Computed values

We ran r2SCAN on HSE06 geometries on B on Ge's site next to a vacancy of Si in zinc-blende SiGe (F-43m) (an ordered alloy, charge -1, spin 1, about C3v symmetry, nucleus: Ge with 4 Si at 2.40 to 2.41 Å, 4.08 Å from the atom with the most spin, mean of 3 alike) (remark: the ground state is unsure; the isotropic part lacks core polarization) and found that its isotropic component of the germanium-73 hyperfine tensor is -4.47 MHz and its uniaxial part (A∥ − A<sub>iso</sub>)/2 of the Ge-73 hyperfine tensor is -0.80 MHz.